Computed values

[r2SCAN+rVV10] KCrO2 (P63/mmc): maximum local magnetic moment = 2.43 μB, volume magnetization μ_0M = 0.00 T, min(E_non-FM) − E_FM = -15 meV per magnetic atom